Computed values

crystal  space group  case  functional  result
monoclinic ScIn2AlN4  P2/m, monoclinic  -  DFT (PBEsol)  directionally averaged long-wavelength refractive index 2.942
NbIrPb  F-43m  -  DFT (PBEsol)  isotropic shear modulus μ (Hill approximation) 58.62 GPa; Hill-averaged Young's modulus 158.2 GPa; C11 254.2 GPa; C12 135.8 GPa; C44 58.26 GPa
rhombohedral Mg2HfTiO6  R3, rhombohedral  -  HISS  calculated Eg (direct) 6.338 eV
V2Nb2CN3  P4mm  on the lattice of Ti2Nb2CN3  HSE06 hybrid DFT  calculated bandgap energy 0.00 eV